Computed values

[ωB97M-V//ωB97X-D3(BJ)] loss of F⁻ from ZrFCl2 on gas-phase electron attachment to leave neutral ZrCl2 (remark: not checked against measurements): 0 K thermochemical threshold energy = 3.50 eV
[LAK on r2SCAN geometries] amorphous InGaZnO4, O atom (neighbours Ga at 1.88 Å (which has 4 O), Zn at 1.99 Å (4 O), Zn at 2.00 Å (4 O), Zn at 2.05 Å (4 O); 2.63 Å from the defect) at interstitial H (charge 0; as H on metal; nearest metals Zn at 1.7 Å, In at 2.2 Å, Ga at 2.7 Å, Ga at 3.1 Å and Ga at 3.2 Å) (remark: a learned potential made the glass; the structure isn't a minimum in HSE06; this form is never the stable one in HSE06): s-like net spin within the atom's PAW radius = 0.002 electrons, α minus β p-electron population in the atom's PAW sphere = 0.066 electrons
[HSE06 on r2SCAN geometries] amorphous In-Ga-Zn oxide (In:Ga:Zn = 2:1:1), Zn atom (bonded to 4 O; 3.27 Å from the defect) at interstitial H (charge -1; as a hydroxyl; nearest metals Ga at 2.4 Å, In at 2.7 Å, In at 2.9 Å, Zn at 2.9 Å and In at 3.1 Å) (remark: such values missed their lab check; a learned potential made the glass; the structure isn't a minimum in HSE06; it may ionize in a larger cell; metals trap two of the electrons, and in HSE06 such forms are almost never as stable as charge +1; includes a lasting rearrangement of the glass): nuclear quadrupole coupling constant C_Q of ⁶⁷Zn = 25.0 MHz
[r2SCAN+rVV10] H-covered 4H-SiC(0001) with one adatom bound to each topmost Si, etch step (*C)SiH3 + H(g) → *CH + SiH3(g) (H• breaking the last Si-C back bond, from the C side; once the site has reacted with 2 H2), 0.98 nm² supercell (remark: not checked against measurements; may include the relief of strain in an etched pit; on the hexagonally stacked one of this polytype's two terraces): reaction energy ΔE_r (free reactants → free products) = -2.05 eV
[rev-vdW-DF2] AlH(CH3)2Cl(a) → Al(CH3)2Cl(a) + H(a) on NiAl(110)-Al/Ni (remark: this method puts whole depositions too far uphill): reaction energy for separately adsorbed reactants and products = -0.70 eV
[RPBE//r2SCAN+rVV10] initially bare Si(100), with buckled dimers (p(2×2)), after adsorbing 3.4 HCl per nm², 1.18 nm² cell (remark: r2SCAN+rVV10 missed its lab check on level shifts): change in vacuum level on surface modification, aligned to the potential in the slab interior = 0.33 eV
[DFT (r2SCAN)] orthorhombic Ta3N5, ruthenium interstitial defect (Ru_i) (remark: the spin is unsure; a lower state may be missing): Ru site-projected magnetic moment inside the PAW augmentation sphere, defect charge +5 = 0.55 μB, Ru site-projected magnetic moment inside the PAW augmentation sphere, defect charge +1 = 0.83 μB
[DFT (r2SCAN)] regular C-C bond with added H near the interface of SiO2 on the polar faces of 4H-SiC (model 4), at a depth of 1.1 Å in 4H-SiC, measured from interface 1 between its Si face (0001) and SiO2 (remark: one site in one model; the passivant doesn't stay bonded at the defect; not checked against measurements): H binding energy E_b (vs. free atom, positive = bound, E_F at the 4H-SiC VBM) = 2.69 eV
[ωB97X-D3(BJ)] gaseous Si(OEt)⁻, triplet, anion of: ethoxosilicon: zero-point vibrational energy (ZPVE) = 1.896 eV
[DFT (r2SCAN)] silicon at the Σ5 (310)[001] symmetric tilt grain boundary in fcc rhodium, one impurity atom per 0.91 nm² (remark: only its sign was checked against measurements): Rice-Wang change in work of separation per solute atom, solute at its most stable site on either fracture surface (negative if embrittling) = -0.45 eV, work of separation with solute minus that without, per area (solute at the most stable site of either fracture surface) = -0.08 J m-2
[DFT (r2SCAN)] a regular Si-O bond near the interface of SiO2 on the polar faces of GaN, 1.3 Å into the amorphous SiO2 from interface 1, the Ga face, (0001), of GaN against SiO2, total charge 0, reaction: Si-O + H2O → Si-OH + H-O (remark: one path at one site in one model; an end point may not be fully relaxed; more than one step, with one saddle converged; the products have a lower arrangement; only H's modes are counted, with one too many at the saddle; not checked against measurements): ZPE(TS) − ZPE(initial state), H isotope = 0.009 eV, ZPE correction to the forward barrier (D) = 0.006 eV, ΔE_ZPE,rev (H) = 0.032 eV, ZPE(transition state) − ZPE(final state) for deuterium = 0.023 eV, zero-point energy contribution to ΔE of reaction, with hydrogen = -0.023 eV, zero-point vibrational energy (ZPVE) correction to the energy of reaction, deuterium case = -0.017 eV
[DD-r2SCAN] α-Al2O3 (R-3c), Si on Al's site next to a vacancy of O, in its lowest form at each charge (remark: the supercell may bias an open shell's anisotropy; not checked against measurements): lowest principal value of the elastic dipole tensor for q = -2, E_F = E_VBM (positive = expansive) = 4.4 eV, elastic dipole tensor, middle principal component, q = -2, E_F at VBM, positive if the defect expands the lattice = 21.8 eV, largest principal value of the elastic dipole tensor in charge state -2 with the Fermi level at the VBM (positive for lattice expansion) = 39.7 eV